Computed values

When dissociative electron attachment to gas-phase HfHF3 yielding HfHF2⁻ + F is calculated with ωB97M-V//ωB97X-D3(BJ) (remark: not checked against measurements), the thermochemical threshold at 0 K is 6.27 eV.